Q: What does r²SCAN give for an O atom (bonded to 2 In and 2 Zn; 2.54 Å from the defect) at an O vacancy (charge +2; the missing O was bonded to 2 In and 2 Zn; nearest metals Zn at 1.9 Å, In at 1.9 Å, Zn at 2.0 Å, In at 2.5 Å and Zn at 3.0 Å) in non-crystalline In-Zn oxide of metal composition In:Zn = 1:2 (remark: not checked against measurements; a learned potential made the glass; without the cell's charged background, about 0.2 eV higher per unit of positive charge; with the core hole its sign may differ)?
A: The O 1s binding energy shift in the initial-state approximation, relative to the O mean in the pristine film is 0.52 eV and the change in the atom's initial-state O 1s binding energy on introducing the defect is 0.21 eV.

Q: What does r²SCAN give for an O atom (bonded to 2 In and 1 Zn; 3.42 Å from the defect) at interstitial H (charge -1; as a hydroxyl; nearest metals Zn at 2.2 Å, In at 2.3 Å, In at 2.4 Å, In at 2.6 Å and Zn at 2.7 Å) in amorphous In-Zn oxide (In:Zn = 2:1) (remark: not checked against measurements; a learned potential made the glass; it may ionize in a larger cell; metals trap two of the electrons, and in HSE06 such forms are almost never as stable as charge +1; includes a lasting rearrangement of the glass; without the cell's charged background, about 0.2 eV higher per unit of positive charge; with the core hole its sign may differ)?
A: The O 1s binding energy shift in the initial-state approximation, relative to the O mean in the pristine film is -0.27 eV and the change in the atom's initial-state O 1s binding energy on introducing the defect is 0.12 eV.

Task: estimate the r²SCAN result for an O atom (bonded to 1 In, 2 Ga and 1 Zn; 2.45 Å from the defect) at interstitial H (charge -1; as H on metal; nearest metals Ga at 1.7 Å, In at 2.1 Å, In at 2.1 Å, In at 2.9 Å and Ga at 3.2 Å) in amorphous InGaZnO_x (In/Ga/Zn molar ratio 3/2/1) (remark: not checked against measurements; a learned potential made the glass; usually not the lowest form at this charge; without the cell's charged background, about 0.2 eV higher per unit of positive charge; with the core hole its sign may differ).
Answer: O 1s binding energy shift in the initial-state approximation, relative to the O mean in the pristine film 0.21 eV and change in the atom's initial-state O 1s binding energy on introducing the defect -0.11 eV

Q: What does r²SCAN give for an O atom (bonded to 1 Ga and 3 Zn; 2.93 Å from the defect) at interstitial H (charge -1; as H on metal; nearest metals Zn at 1.7 Å, Zn at 1.8 Å, Zn at 1.9 Å, Zn at 2.4 Å and Ga at 3.1 Å) in amorphous In-Ga-Zn oxide (In:Ga:Zn = 1:3:6) (remark: not checked against measurements; a learned potential made the glass; usually not the lowest form at this charge; includes a lasting rearrangement of the glass; without the cell's charged background, about 0.2 eV higher per unit of positive charge; with the core hole its sign may differ)?
A: The O 1s binding energy shift in the initial-state approximation, relative to the O mean in the pristine film is -0.20 eV and the change in the atom's initial-state O 1s binding energy on introducing the defect is -0.05 eV.

Task: estimate the r²SCAN result for an O atom (bonded to 1 Ga and 2 Zn; 3.93 Å from the defect) at interstitial H (charge -1; as H on metal; nearest metals Ga at 1.6 Å, Zn at 2.1 Å, Zn at 2.8 Å, Ga at 2.9 Å and Zn at 3.5 Å) in non-crystalline Ga-Zn oxide of metal composition Ga:Zn = 2:1 (remark: not checked against measurements; a learned potential made the glass; usually not the lowest form at this charge; includes a lasting rearrangement of the glass; without the cell's charged background, about 0.2 eV higher per unit of positive charge; with the core hole its sign may differ).
Answer: O 1s binding energy shift in the initial-state approximation, relative to the O mean in the pristine film -0.46 eV and change in the atom's initial-state O 1s binding energy on introducing the defect -0.03 eV

Task: estimate the r²SCAN result for an O atom (bonded to 1 Ga and 3 Zn; 2.87 Å from the defect) at an O vacancy with one H 2.2 Å away (charge -1; as H on metal; the missing O was bonded to 1 In, 1 Ga and 2 Zn; the metals nearest to the vacant site are Ga at 1.7 Å, Zn at 1.8 Å, Zn at 2.3 Å, In at 2.4 Å and Zn at 2.9 Å) in amorphous InGaZnO4 generated with a cooling rate of 3 K/ps (remark: not checked against measurements; a learned potential made the glass; metals trap two of the electrons, and in HSE06 such forms are almost never as stable as charge +1; without the cell's charged background, about 0.2 eV higher per unit of positive charge; with the core hole its sign may differ).
Answer: O 1s binding energy shift in the initial-state approximation, relative to the O mean in the pristine film 0.30 eV and change in the atom's initial-state O 1s binding energy on introducing the defect -0.12 eV

Task: estimate the r²SCAN result for an O atom (bonded to 2 Ga and 1 Zn; 2.59 Å from the defect) at an O vacancy with one H 2.1 Å away (charge -1; as H on metal; the missing O was bonded to 3 Ga; the metals nearest to the vacant site are Ga at 1.5 Å, Ga at 1.7 Å, Ga at 2.5 Å, Ga at 3.5 Å and Zn at 3.5 Å) in non-crystalline Ga-Zn oxide of metal composition Ga:Zn = 5:1 (remark: not checked against measurements; a learned potential made the glass; metals trap two of the electrons; without the cell's charged background, about 0.2 eV higher per unit of positive charge; with the core hole its sign may differ).
Answer: O 1s binding energy shift in the initial-state approximation, relative to the O mean in the pristine film -0.31 eV and change in the atom's initial-state O 1s binding energy on introducing the defect -0.11 eV

Task: estimate the r²SCAN result for an O atom (bonded to 2 In and 1 Ga; 3.77 Å from the defect) at interstitial H (charge -1; as a hydroxyl; nearest metals Ga at 2.5 Å, In at 2.5 Å, In at 2.9 Å, In at 2.9 Å and Ga at 2.9 Å) in non-crystalline In-Ga oxide of metal composition In:Ga = 2:1 (remark: not checked against measurements; a learned potential made the glass; metals trap two of the electrons, and in HSE06 such forms are almost never as stable as charge +1; includes a lasting rearrangement of the glass; without the cell's charged background, about 0.2 eV higher per unit of positive charge; with the core hole its sign may differ).
Answer: O 1s binding energy shift in the initial-state approximation, relative to the O mean in the pristine film 0.21 eV and change in the atom's initial-state O 1s binding energy on introducing the defect 0.20 eV

Task: estimate the r²SCAN result for an O atom (bonded to 1 In and 2 Ga; 3.43 Å from the defect) at an O vacancy holding one H (charge -1; as H on metal; the missing O was bonded to 1 In and 2 Ga; nearest metals Ga at 1.6 Å, Ga at 2.0 Å, In at 2.2 Å, Ga at 3.3 Å and Ga at 3.3 Å) in non-crystalline In-Ga oxide of metal composition In:Ga = 1:5 (remark: not checked against measurements; a learned potential made the glass; metals trap two of the electrons, and in HSE06 such forms are almost never as stable as charge +1; without the cell's charged background, about 0.2 eV higher per unit of positive charge; with the core hole its sign may differ).
Answer: O 1s binding energy shift in the initial-state approximation, relative to the O mean in the pristine film -0.43 eV and change in the atom's initial-state O 1s binding energy on introducing the defect -0.25 eV

Task: estimate the r²SCAN result for an O atom (bonded to 3 Ga and 1 Zn; to 2 Ga and 1 Zn without the defect; 3.34 Å from the defect) at interstitial H (charge -1; as a hydroxyl; nearest metals Ga at 2.5 Å, Zn at 2.5 Å, Ga at 2.5 Å, Ga at 2.5 Å and Ga at 2.7 Å) in amorphous InGaZnO_x (In/Ga/Zn molar ratio 1/4/1) (remark: not checked against measurements; a learned potential made the glass; metals trap two of the electrons, and in HSE06 such forms are almost never as stable as charge +1; includes a lasting rearrangement of the glass; without the cell's charged background, about 0.2 eV higher per unit of positive charge; with the core hole its sign may differ).
Answer: O 1s binding energy shift in the initial-state approximation, relative to the O mean in the pristine film 0.13 eV and change in the atom's initial-state O 1s binding energy on introducing the defect -0.46 eV

Q: What does r²SCAN give for an O atom (bonded to 1 In and 3 Zn; 3.72 Å from the defect) at interstitial H (charge +1; as a hydroxyl; nearest metals Zn at 2.4 Å, Zn at 2.4 Å, Zn at 2.5 Å, Zn at 2.8 Å and Zn at 2.8 Å) in amorphous In-Zn oxide (In:Zn = 1:5) (remark: not checked against measurements; a learned potential made the glass; without the cell's charged background, about 0.2 eV higher per unit of positive charge; with the core hole its sign may differ)?
A: The O 1s binding energy shift in the initial-state approximation, relative to the O mean in the pristine film is 0.62 eV and the change in the atom's initial-state O 1s binding energy on introducing the defect is 0.17 eV.

Q: What does r²SCAN give for an O atom (bonded to 2 In and 1 Zn; 3.42 Å from the defect) at interstitial H (charge -1; as a hydroxyl; nearest metals Zn at 2.6 Å, In at 2.9 Å, In at 2.9 Å, Ga at 3.0 Å and In at 3.1 Å) in amorphous In-Ga-Zn oxide (In:Ga:Zn = 3:1:1) (remark: not checked against measurements; a learned potential made the glass; it may ionize in a larger cell; metals trap two of the electrons, and in HSE06 such forms are almost never as stable as charge +1; without the cell's charged background, about 0.2 eV higher per unit of positive charge; with the core hole its sign may differ)?
A: The O 1s binding energy shift in the initial-state approximation, relative to the O mean in the pristine film is 0.12 eV and the change in the atom's initial-state O 1s binding energy on introducing the defect is 0.20 eV.